Simulation summary

crystal & case & method & remark & result \\
\hline
normal Si-Si bond with an extra Cl atom near the interface of SiO$_2$ on the (001) face of Si$_{0.75}$Ge$_{0.25}$ strained to Si & 1.6 Å deep in Si$_{0.75}$Ge$_{0.25}$, measured from interface 1 & HISS & one site in one model; the passivant doesn't stay bonded at the defect; the defect moves or rebonds away from this site; its depth differs with its charge; not checked against measurements & E$_b$(Cl) at constant q = +1 (vs. free Cl atom, E$_b$ > 0 means bound) 2.74 eV; E$_b$(Cl) at constant q = 0 (vs. free Cl atom, E$_b$ > 0 means bound) 1.55 eV; binding energy relative to an isolated Cl atom (positive if bound) with the Fermi level at the valence band maximum of Si$_{0.75}$Ge$_{0.25}$ 1.72 eV; E$_{bind}$(Cl) (isolated-atom reference, exothermic positive, E$_F$ at midgap of Si$_{0.75}$Ge$_{0.25}$) 1.55 eV \\
(V_S + Cl) near the interface of monolayer MoS$_2$ with an overlying amorphous Al$_2$O$_3$ film & distance to interface 1 = 1.5 Å, in 1L-MoS$_2$ & r²SCAN+rVV10 & one site in one model; not checked against measurements & E$_b$(Cl) at constant q = 0 (vs. free Cl atom, E$_b$ > 0 means bound) 3.35 eV; atomic Cl binding energy (positive if bound), E$_F$ at the VBM of single-layer MoS$_2$ 4.69 eV; passivation energy relative to a free Cl atom (positive for binding), mid-gap Fermi level of monolayer MoS$_2$ 3.83 eV \\